We ran rev-vdW-DF2 on the band of the O-H stretch of hydrogen-bonded OH bonded to Si (one mode per cell) at the reacting site before the step O-Ru(C5H5)* + HCOOH → O-Ru(O2CH)* + CpH (earlier: RuCp2 binds at O-H and loses Cp as CpH) on (101) surface of α-cristobalite SiO2 with 4.9 Q³ silanols/nm² (supercell cross-section 1.6 nm²) (remark: not checked against measurements) and found that its infrared intensity (per cell, field normal to the surface) is 23 km/mol.

When CH3 adsorbed on Al/Ni-terminated NiAl(110) precovered with 3.0 Me-amd per nm² (1.64 nm² cell, Me-amd: N,N'-dimethylacetamidinate) is calculated with RPBE//rev-vdW-DF2 (remark: the same calculation in rev-vdW-DF2 missed its lab check on clean surfaces; the clean surface's cell may differ in width), the change in adsorption energy from the clean surface (positive if weaker) is 0.53 eV.

We ran HSE on the Ga-Li pair (Ga_Al–Li_Al) in wurtzite AlN (charge 0, spin 1, about Cs symmetry, nucleus: Al with 4 N at 1.86 to 1.89 Å, 1.89 Å from the atom with the most spin, mean of 2 alike) (remark: the isotropic part lacks core polarization) and found that its principal ²⁷Al hyperfine value (smallest in size) is -12.9 MHz, its principal ²⁷Al hyperfine value (middle in size) is -14.5 MHz and its principal ²⁷Al hyperfine value (largest in size) is -14.9 MHz.

We ran r2SCAN-D4/SMD//B3LYP-D4 on the aqueous cleavage of the Si-O bond of Si(OSiH3)2(O⁻)-OSiH3 (a cluster model of SiO2 in an alkali) by HF (1 M etchant, 3 more waters treated explicitly, associative channel) (remark: this method missed its lab check) and found that its Gibbs energy barrier at 25 °C (largest rise from the reactants or any minimum reached first) is 48.6 kJ/mol and its log10 of the Eyring rate per bond in s⁻¹ (25 °C, 1 mol/L of etchant) is 4.3.

We ran HISS on a C atom occupying an O lattice site (C_O) in cubic In2O3 (N↑ − N↓ equivalent to 0 μB at q = +6 and 1 μB at q = +5) (remark: it has rearranged away from the named sites; one charge is never the lowest (negative U); an unsure charge correction; such values missed their lab check) and found that its vertical photoionization energy (electron release from charge +5) is 2.25 eV.

We ran B3LYP-D4/C-PCM on OH⁻-induced splitting of Si(OH)3-OSi(OH)2F (SiO2 model cluster) at its Si–O bond under aqueous conditions (1 M etchant, 3 more waters treated explicitly, associative channel) (remark: this method missed its lab check) and found that its Gibbs energy rise at 25 °C (between the two points that set ωB97M-V's barrier) is 82.0 kJ/mol.

We ran DD-PBE0 on HSE06 geometries on Au on Ga's site in zinc-blende GaP (space group F-43m) (charge -1, spin 1/2, about Cs symmetry, nucleus: P with 4 Ga at 2.36 to 2.38 Å, 3.85 Å from the atom with the most spin, mean of 2 alike) and found that its net spin on the atom (in its Voronoi cell) is 0.033 electrons.

We ran r2SCAN+rVV10 on rev-vdW-DF2 geometries on an ordered monolayer of the phosphonic acid C11H25O3P (R-PO(OH)2 → RPO3H* + ½ H2, R = undecyl) on clean RuAl(110) surface (surface density 3.99 molecules per nm², 1 in each cell) (remark: not checked against measurements; r2SCAN+rVV10's magnetism here may be an artefact) and found that its reaction energy per molecule (from the uncoated surface and the gas, negative if favourable) is -2.87 eV and its work function of the uncoated surface is 4.80 eV.

When the Fe-Si pair (Fe_Ga–Si_Ga) in β-Ga2O3 (charge +1, spin 5/2, on the Ga site with 4 O at a mean 1.84 Å and the Ga site with 6 O at a mean 2.00 Å, about Cs symmetry, nucleus: Si with 4 O at 1.65 Å, part of the defect, 3.29 Å from the atom with the most spin) is calculated with r2SCAN on HSE06 geometries (remark: the isotropic part lacks core polarization), the isotropic ²⁹Si hyperfine coupling a is -0.81 MHz and the axial ²⁹Si hyperfine coupling b (A∥ = a + 2b) is -0.38 MHz.

When gaseous NbO2Cl (name: chlorodioxoniobium) is calculated with binary-encounter-Bethe (BEB) theory on G0W0 levels//ωB97X-D3(BJ) (remark: not checked against measurements), the total electron-impact ionization cross section at 100 eV is 10.8 Å², the total electron-impact ionization cross section at 200 eV is 8.89 Å², the total electron-impact ionization cross section at 500 eV is 5.38 Å² and the total electron-impact ionization cross section at 1000 eV is 3.31 Å².

When the C-C pair (C_P–C_P) in ZB InP (charge +2, Cs symmetry, atom: the other of the defect's two C, with 1 C and 1 In as neighbours) is calculated with r²SCAN, the single-atom (Einstein) wavenumber (stiffest axis, with all other atoms held) is 1342 cm-1, the single-atom (Einstein) wavenumber (middle axis, with all other atoms held) is 231 cm-1 and the single-atom (Einstein) wavenumber (softest axis, with all other atoms held) is 197 cm-1.

We ran HISS on V_Ga near the interface of SiO2 with the (1-100) face of GaN (in GaN, 6.3 Å from interface 1, bonded to 4 N atoms) (remark: one site in one model; a metastable level in HSE06; the defect moves or rebonds away from this site; a broken-symmetry spin state; the same calculation in HSE06 missed its lab check) and found that its transition level above valence band of GaN (+2/+1) is 0.51 eV.

When the band of the bend of OH bonded to Hf (one mode per cell) at the reacting site before the step O-H* + SiH3(NSi2H6) → O-SiH3* + disilazane on HfO2(-111) (monoclinic, hydroxylated, terminal OH 2.3/nm², bridging OH 2.3/nm²) (supercell cross-section 1.3 nm²) is calculated with rev-vdW-DF2 (remark: not checked against measurements), the infrared intensity (per cell, field normal to the surface) is 21 km/mol.

When the P-H pair (P_Si–H_i) in zinc-blende SiC (3C polytype, q = +1, S = 1/2, near-C3v symmetry) is calculated with DD-PBE0 on HSE06 geometries (remark: this charge is never the stable one), the net spin on all the C atoms is 0.31 electrons, the net spin on all the H atoms is 0.04 electrons, the net spin on all the P atoms is 0.35 electrons and the net spin on all the Si atoms is 0.30 electrons.

We ran r2SCAN ΔSCF on r2SCAN+rVV10 geometries on a C atom (in C6H18N3Ta; bonded to 3 H and N; one of 6 alike) of the adsorbed product of the step O-H* + O-Ta(NMe2)4* → (O)2Ta(NMe2)3* + HNMe2 (earlier: Ta(NMe2)5 binds at O-H and loses NMe2 as HNMe2) on hydroxylated hexagonal La2O3(0001) surface at a coverage of 10.0 OH nm⁻² (surface coverage 0.83 nm⁻²) (remark: its lab check passed, but had no case like this; one of several forms of this termination; the surface is metastable, as it has a lower form; the product may have lower forms; a little less sure, as it converged slowly) and found that its core-level C 1s binding energy (from the vacuum level of the adsorbate-free surface, calibrated to one measured line) is 289.08 eV.

We ran r²SCAN on bcc Mo bicrystal containing interstitial N at an asymmetric Σ75 boundary, (3 -4 0)∥(2 -11 10), misoriented by 52.2° (site ranked 133 of 147 by stability with a machine-learned interatomic potential (1 = most stable), 0.67 solute atoms/nm²) and found that its shortest N-Mo distance is 1.91 Å, its Bader charge of the N solute is -1.54 e and its Voronoi volume of the N solute is 9.1 Å³.

We ran r²SCAN on W-for-Ti substitutional defect at the coincidence heterointerface between C54 TiSi2(001) and Si-terminated 3C-SiC(111) (substituting at Ti site lying 0.8 Å from the interface plane, 1 solute per 0.59 nm² of interface area, 3:7 surface unit-cell matching, 10.7° relative rotation, SiC strains 1.6% and 1%, a ≤ b ≤ c axis order) (remark: not checked against measurements; an idealized interface, with no sites tried inside the SiC) and found that its segregation energy from a substitutional site in bulk TiSi2 (negative if bound) is 0.92 eV.

When one Ar atom in a-SiO_x with x = 1.5 (simulation cell: Si44O66) (lowest-energy site in one cell, centered 3.1 Å from the nearest atom of the pristine glass, shortest contact Ar–O 3.13 Å) is calculated with r2SCAN on r2SCAN+rVV10 geometries (remark: not checked against measurements; the glass is a bond-switching model), the solution energy (from the free gas, negative if bound) is -0.05 eV.

When As on Se's site in zinc-blende ZnSe (space group F-43m) (in its lowest form at each charge) is calculated with r²SCAN (remark: not checked against measurements), the relaxation volume (charge 0) is 0.3 Å³, the slope of the formation energy with tensile biaxial strain in the (001) plane (charge 0) is -1 meV/%, the slope of the formation energy with tensile strain under uniaxial stress along [110] (charge 0, minimum over orientations) is -16 meV/% and the slope of the formation energy with tensile strain under uniaxial stress along [110] (charge 0, maximum over orientations) is 15 meV/%.

We ran HISS on the Mn-Sn pair (Mn_Ga–Sn_Ga) in alpha-GaN (N↑ − N↓ equivalent to 4 μB at q = +1 and 5 μB at q = 0) (remark: such values missed their lab check) and found that its emission width at 0 K (electron capture at charge +1) is 0.54 eV and its emission width at 0 K (hole capture at charge 0) is 0.44 eV.

We ran PBEsol on HSE06 geometries on the Si-Si pair (Si_N–Si_N) in beta-Si3N4 (net charge +1, electron spin 1/2, host N sites with 3 bonds to Si averaging 1.73 Å and 3 averaging 1.73 Å, symmetry close to C3) (remark: this charge is never the stable one) and found that its net spin on all the N atoms is 0.39 electrons and its net spin on all the Si atoms is 0.61 electrons.

We ran HSE06//r2SCAN+rVV10 on the reaction HF(g) → HF(surface, split or whole) on Ge(110) terminated with 1 ML H (one per top Ge atom) and loaded with 0.7 HF/nm² (1.36 nm^2 surface supercell) (remark: r2SCAN+rVV10 missed its lab check on metals; a rebuilt layer, which a real surface needn't reach) and found that its mean reaction energy (from zero up to this coverage) is 0.33 eV.

When the dissociation step *CHCHCC → *CHCC + *CH on the (0001) facet of Ti5Si3 terminated by both Si and Ti is calculated with harmonic transition-state theory on rev-vdW-DF2 (remark: this method missed its lab check on barriers; the program warned about an electronic state; a much lower path may exist), the log10 of the forward rate constant in s⁻¹ (200 °C) is -2.9, the log10 of the forward rate constant in s⁻¹ (300 °C) is -0.1, the log10 of the forward rate constant in s⁻¹ (400 °C) is 1.9 and the log10 of the backward rate constant in s⁻¹ (300 °C, per site at unit coverages) is -7.8.

When Sn migration by the vacancy mechanism in Zr (space group P63/mmc) (on Zr's site, paired with a vacancy of Zr) is calculated with RPBE on r2SCAN geometries (remark: not checked against measurements), the migration barrier (within the (001) plane) is 0.83 eV, the upper bound on the migration barrier (in all three dimensions) is 1.00 eV, the top of the highest hop in which the guest moves (above the lowest guest-vacancy pair) is 0.83 eV and the solute-vacancy binding energy (positive if they attract) is 0.10 eV.

We ran RPBE//rev-vdW-DF2 on the reaction Pt(CH3)2(CO)2* → Pt(CH2)(CH3)(CO)2* + H* on Si-terminated PtSi(011) (axes b < a < c) precovered with 2.5 H per nm² (cell cross-section 1.58 nm^2) (remark: it may split as it lands) and found that its activation barrier from the adsorbed reactant is 1.51 eV.

We ran scalar-relativistic MP2 on an isolated Lu⁰–Hg⁰ atom pair (lowest electronic state found, relative to the separated-atom limit) (remark: not checked against measurements) and found that its interaction energy (1.5 Å apart) is 35.73 eV, its interaction energy (1.6 Å apart) is 24.12 eV, its interaction energy (1.8 Å apart) is 11.04 eV, its interaction energy (2 Å apart) is 4.857 eV, its interaction energy (2.2 Å apart) is 1.936 eV and its interaction energy (2.4 Å apart) is 0.582 eV.

When gaseous SnH(NH2) (name: amidohydridotin) is calculated with G0W0@ωB97X-D3(BJ)//ωB97X-D3(BJ) (remark: not checked against measurements), the binding energy of occupied level 2 (counted from the highest, with levels of like energy grouped) is 9.8 eV, the binding energy of occupied level 3 (counted from the highest, with levels of like energy grouped) is 11.9 eV, the binding energy of occupied level 4 (counted from the highest, with levels of like energy grouped) is 16.0 eV, the binding energy of occupied level 5 (counted from the highest, with levels of like energy grouped) is 16.2 eV and the binding energy of occupied level 6 (counted from the highest, with levels of like energy grouped) is 26.0 eV.

We ran LAK on r2SCAN geometries on an O atom (bonded to 1 Ga and 3 Zn; 3.50 Å from the defect) at interstitial H (charge +1; as a hydroxyl; nearest metals Ga at 2.4 Å, Zn at 2.6 Å, Ga at 2.7 Å, Zn at 2.9 Å and Ga at 3.1 Å) in amorphous Ga-Zn oxide (Ga:Zn = 1:1) (remark: such values missed their lab check; a learned potential made the glass; the sign means little, as η is near 1) and found that its quadrupole coupling C_Q of ¹⁷O is 2.66 MHz.

We ran r²SCAN on ScN (space group Fm-3m) (in shear on (110) along [1-10], other stresses relaxed) (remark: past the first instability in r2SCAN; on a coarse k-mesh that may miss the band edges) and found that its band gap (at r2SCAN's highest stress) is 0.18 eV.

We ran HSE on a regular Si-Si bond with added 2 F near the interface of Si4O5N2 on Si(001) (0.1 Å into the amorphous Si4O5N2 from interface 2) (remark: one site in one model) and found that its net spin moment (charge state +2) is 0.00 μB.

When near-interface Mo_Al in an a-Al2O3/a-InGaZnO4 stack (0.6 Å into the amorphous Al2O3 from interface 2, at a site bonded to 4 O, Fermi level at the VBM of amorphous InGaZnO4, against bcc Mo and fcc Al) is calculated with HSE (remark: one site in one model; includes a wider rearrangement of the stack; not converged with the cell's size; a hybrid's energy for a metal is a doubtful reference; not checked against measurements), the formation energy (charge +2) is -0.92 eV.

We ran rev-vdW-DF2//r2SCAN+rVV10 on the etch step (*NH)2(*O)Si(OH) + HF(g) → (*NH)2(*O)SiF + H2O(g) (HF replacing OH) on amorphous Si2N2O with 1.7 NH2, 3.4 OH and 3.4 NH per nm² (at the Si that starts bonded to O at 1.62, O at 1.66, N at 1.70 and N at 1.73 Å, whose 1.62 Å bond breaks, 1.18 nm² cell) (remark: r2SCAN+rVV10 missed its lab check on barriers; its edge-sharing tetrahedra may be unusually reactive; one patch of a glass that a learned potential made; one site of one small amorphous model; the surface is metastable, as it has a lower form) and found that its activation barrier (from the adsorbed state) is 1.43 eV.